First-principles data

Crystal, Space group, Case, Method, Mean atomic volume [Å³ per atom]
TiTaNbC3, I4mm, -1.6% biaxial strain in the (001) plane, DFT (LDA), 10.2
NaSn3, Pm-3m, -, DFT-PBEsol, 25.6
ordered GaSe0.75S0.25, P3m1, -, PBE+D3(BJ), 24.0
Mg2ZnO3 (magnesium zinc oxide), P-6m2, +1.2% uniaxial deformation along [1-100], DFT-PBE, 11.5